CaC2-III: theory against experiment

Density
- calculated, PBEsol: 2.26 g/cm³
- calculated, r2SCAN: 2.2 g/cm³
- calculated, HSE06: 2.187 g/cm³
- calculated, r2SCANh: 2.2 g/cm³
- calculated, r2SCAN+rVV10: 2.22 g/cm³
- lab: 2.17 g/cm³ (III, X-ray density)